First-principles data

Ta-for-Ti substitution at the (113) twin boundary of C54-TiSi2 (1.4 solute atoms nm⁻², cell setting with a shortest and c longest) was studied in DFT-r2SCAN (remark: not checked against measurements; the solute's site lies off the boundary plane), where its segregation energy from the same sort of site in bulk TiSi2 (negative if bound) (most stable site) equals 0.13 eV.